r²SCAN+rVV10 predicts that O_i^0 in LiCa2TcH6 (space group Fm-3m) (40-atom host supercell, chemical potentials taken from the elemental phases) has a defect formation energy of -3.46 eV.
PET-OMAD-S (machine-learned potential) predicts that In3Al2PN3As (space group Pm) has a bulk modulus of 88 GPa.
r2SCAN predicts that Al2V2O7(001) (space group C2/c) (4.8-Å-thick slab) has an ionization potential of 5.29 eV.
r²SCAN+D3(BJ) gives Sb substituting for Se (next to 3 Mo) in NbMo3S4Se4 (space group Pmm2) (1 in 8) a substitution energy of 1.98 eV.